monoclinic silver zinc phosphate in P2<sub>1</sub>/c
functional: DFT (r2SCAN)
O 2p electron count per atom (filled states): 5.1
centre of gravity of the occupied O 2p states with respect to the top of the valence band: -3.92 eV

TaFeP in Pnma
functional: DFT (r2SCAN)
modulus of rigidity: 158 GPa
elastic modulus (E): 401 GPa
Poisson's ratio: 0.27
density: 11.9 g/cm³
bulk modulus (K): 285 GPa
elastic anisotropy index Aᵁ: 0.11

triclinic Lu(NH<sub>3</sub>)Cl<sub>3</sub> in P-1
functional: r²SCAN+rVV10
H 1s electron count per atom (filled states): 0.4
centre of gravity of the occupied H 1s states with respect to the top of the valence band: -5.53 eV
Cl 3p electron count per atom (filled states): 5.5
centre of gravity of the occupied Cl 3p states with respect to the top of the valence band: -1.27 eV

monoclinic Ti<sub>8</sub>GaSb<sub>2</sub> in C2/m
functional: DFT (r2SCAN)
d<sub>NN</sub>(Ti–Ti): 2.72 angstrom
Ti–Ga nearest-neighbor distance: 2.79 angstrom
Ti–Sb nearest-neighbor distance: 2.82 angstrom

tetragonal Fr<sub>4</sub>NpF<sub>10</sub> in I4/m
functional: DFT (r2SCAN)
size of the spin moment per neptunium atom with spin-orbit interaction included: 0.90 Bohr magnetons
total spin magnetic moment with spin-orbit coupling: 0.94 μB per formula unit

rhombohedral Ca<sub>6</sub>EuO(PO<sub>4</sub>)<sub>4</sub> in R-3m
functional: DFT (r2SCAN)
effective mass of electrons in the (001) plane: 0.67 m_0
electron effective mass along c: 0.56 m_0

rhombohedral Y<sub>3</sub>Pt<sub>7</sub>Cu<sub>2</sub> in R-3m
functional: DFT (r2SCAN)
reflectance dip wavelength: 620 nm
R at the reflectance dip: 59 %

triclinic C<sub>10</sub>H<sub>15</sub>N<sub>9</sub>Zn in P-1
functional: r²SCAN+rVV10
heat of formation: 0.02 eV/atom